Computed values

## triclinic Ti2GeO6 (P-1)
r²SCAN results
V/N: 13.4 A^3/atom

## CsLi2Pt6In9 (P4/nmm)
r²SCAN results
magnetic moment: 0.00 μB/atom